crystal; case; method; remark; decadic logarithm of the reactive sticking coefficient at 300 °C in the absence of blocking by the layer
(CH₃)₂NNH₂* → N(CH₃)₂* + NH₂* on PF₃-precovered Ir(111) (2.9 PF₃/nm²); periodic surface cell of 1.03 square nanometres; harmonic transition-state theory on optB88-vdW//rev-vdW-DF2; "the same calculation in rev-vdW-DF2 missed its lab check on clean surfaces' barriers; any barrier to entering the layer is left out; may be too fast, as any rise to the separated fragments isn't counted"; 0.0
the reaction CH3CH2I* → CH3CHI* + H* on Rh(111) precovered with 1.9 (MeCp) per nm²; 1.57 nm² cell; harmonic transition-state theory on RPBE//rev-vdW-DF2; "any barrier to entering the layer is left out; only an estimate, as no saddle converged; further bonds break past the saddle"; -13.5